Computed values

| formula | symmetry | system | method | formation energy E_f [eV] |
|---|---|---|---|---|
| As2 Ga6 P3 Sb1 | Pmm2 | neutral Ga vacancy defect (site 1 of 6), vs. pure elements, 24 atoms/cell | PET-OMat-S (machine-learned potential) | 3.00 |